Calculated properties

Zr3NbC2N2 [R-3m] was studied in r2SCAN, where its lattice constant a equals 3.248 Å, its lattice constant c equals 31.77 Å, its density equals 7.183 g/cm³, its mean distance to the nearest neighbour equals 2.280 Å and its shortest distance between two atoms equals 2.269 Å.
Ag substituting for Y in A-type Y2O3 [P-3m1] (1 in 12) was studied in r2SCAN, where its lattice constant a equals 3.647 Å, its lattice constant c equals 5.870 Å, its mean distance from the doped site to its 7 nearest neighbours equals 2.432 Å and its change in volume per atom equals -0.117 %.
Within r2SCAN, F substituting for O (next to 1 Al, 1 Ga and 2 Sc) in ScGa2AlO6 [C2/c] (4.17% F) is found to have a lattice constant a of 9.448 Å, a lattice constant b of 8.963 Å, a lattice constant c of 5.222 Å, a mean distance from the doped site to its 4 nearest neighbours of 2.236 Å and a change in volume per atom of 1.782 %.
Within rVV10, gold(I) iodide (AuI) [C2/m] is found to have a lattice constant a of 7.677 Å, a lattice constant b of 5.865 Å and a lattice constant c of 6.381 Å.
Within r2SCAN, Mo substituting for Cu in Cu3N [Pm-3m] (1 in 24) is found to have a lattice constant a of 3.809 Å, a mean distance from the doped site to its 2 nearest neighbours of 1.973 Å and a change in volume per atom of 1.560 %.
Within PBEsol, ZnPt₅Rh₄ [P4/mmm] is found to have a lattice constant a of 2.731 Å, a lattice constant c of 19.05 Å, a density of 16.97 g/cm³, a mean distance to the nearest neighbour of 2.700 Å and a shortest distance between two atoms of 2.673 Å.
Within r2SCAN, Pt substituting for Cu in V4AuCuC2 [P-6m2] (1 in 4) is found to have a lattice constant a of 2.898 Å, a lattice constant c of 13.08 Å, a mean distance from the doped site to its 12 nearest neighbours of 2.790 Å and a change in volume per atom of 0.343 %.
Within r2SCAN, Al₅GaAs₄Sb₂ [P2] is found to have a lattice constant a of 5.843 Å, a lattice constant b of 5.845 Å and a lattice constant c of 9.224 Å.
Within r2SCAN, AlGaSSe₂ [Cc] is found to have a lattice constant a of 6.608 Å, a lattice constant b of 11.61 Å, a lattice constant c of 6.658 Å, a density of 3.935 g/cm³, a mean distance to the nearest neighbour of 2.289 Å and a β of the conventional cell of 108.7 °.
Ga₄ZnAs₄S [R3m] was studied in HSE06, where its lattice constant a equals 3.992 Å, its lattice constant c equals 48.78 Å, its density equals 5.003 g/cm³, its mean distance to the nearest neighbour equals 2.416 Å and its shortest distance between two atoms equals 2.322 Å.
Zr_V in VTaGe [Pnma] (25% Zr doping) was studied in r2SCAN, where its lattice constant a equals 6.700 Å, its lattice constant b equals 3.477 Å, its lattice constant c equals 8.224 Å, its mean distance from the doped site to its 6 nearest neighbours equals 2.684 Å and its change in volume per atom equals 5.499 %.
Within r²SCAN+D3(BJ), P_S (next to 2 Mo and 1 V) in MoTiV₂S₈ [Pmm2] (12.5% P doping) is found to have a lattice constant a of 3.276 Å, a lattice constant b of 11.31 Å, a lattice constant c of 5.697 Å, a mean distance from the doped site to its 3 nearest neighbours of 2.343 Å and a change in volume per atom of -2.502 %.